First-principles data

formula	symmetry	functional	remark	result
Al₄BaAs₂O₁₂	I4/m	r2SCAN	-	mean LO phonon frequency ωLO 72 meV
LaSb5O12	R-3m	r2SCAN	-	axial strain εa (%) at a volume strain of 1% 0.22; percent c-axis strain at 1% volumetric strain 0.55
FrY3F10	Fm-3m	r2SCAN	without LO-TO splitting	ω_max(Γ) 471 cm⁻¹
MgNiW2O8	P1	r2SCAN+U	-	constant-volume specific heat (Cv, 298 K) 0.374 J g⁻¹ K⁻¹
Cs₃GeF₇	P4/mbm	r2SCAN	-	wavenumber of the highest-lying longitudinal polar phonon 620 cm⁻¹
ordered Hf₀.₅Zr₀.₅O₂	P4̄m2	r2SCAN	signs depend on the cell's orientation	piezoelectric coefficient e15 -2.05 C m⁻²; piezoelectric coefficient e31 -0.24 C m⁻²
ScSb3Te6	R-3m	r2SCAN+rVV10 and r2SCAN	-	wavenumber ν̃ of the most intense IR line 79 cm⁻¹; infrared intensity IIR of the strongest IR-active phonon 1231 km/mol; total infrared absorption intensity 5026 km/mol; wavenumber of the highest-lying longitudinal polar phonon 205 cm⁻¹
Bi₂Pd₄Hf₃Sb₂	I4̄2m	r2SCAN	-	mean vibrational wavenumber of the Hf sublattice 119 cm⁻¹; mean vibrational wavenumber of the Pd sublattice 148 cm⁻¹; mean vibrational wavenumber of the Bi sublattice 99 cm⁻¹; mean vibrational wavenumber of the Sb sublattice 139 cm⁻¹
PtNiLa₂P₂	P6̄m2	r2SCAN	-	Drude plasma frequency 2.8 eV; rms electron speed at EF 0.45 ×10⁶ m/s; electron–phonon coupling-weighted log-average phonon energy ħω_log 13 meV; root-mean-square phonon energy ħω_2 weighted by electron–phonon coupling 18 meV; λ⟨ω²⟩ 98 meV²; phonon energy at which the cumulative electron-phonon coupling λ(ω) reaches half its total 13 meV
Zn₄B₆O₁₂Te	I4̄3m	r2SCAN	-	per-axis rms displacement of Zn atoms from equilibrium at 298 K 0.076 Å; per-axis rms displacement of B atoms from equilibrium at 298 K 0.062 Å; per-axis rms displacement of O atoms from equilibrium at 298 K 0.068 Å; per-axis rms displacement of Te atoms from equilibrium at 298 K 0.079 Å
PdBaO₃	P6₃mc	r2SCAN with spin–orbit coupling	-	undoped thermopower S at 900 K with relaxation time inversely proportional to the DOS 409 μV/K
HfPtSn	F-43m	r2SCAN	signs depend on the cell's orientation	Pockels coefficient r41 0.51 pm/V